First-principles data

Compound, Space group, Case, Functional, Result
TiRuO4, P21/c, +3% biaxial strain in the (010) plane, MACE-MPA-0 (machine-learned potential), strain energy 20.98 meV atom⁻¹; average of the two in-plane principal stresses (tension taken as positive) 10.83 GPa
Cd2MgS2Se2Zn, Fmm2, -1.6% uniaxial strain along [010], PBE, strain energy 1.187 meV atom⁻¹; uniaxial normal stress (compression negative) -0.857 GPa